Calculated properties

At the r2SCAN+rVV10 level, Al13 Mn4 Si4 in I-4m2, No. 119 shows a density of states N(E) averaged over approximately E$_{F}$ ± 0.4 eV of 0.391 states/eV per atom and a DOS spin polarization near E$_{F}$ of 10.24 %.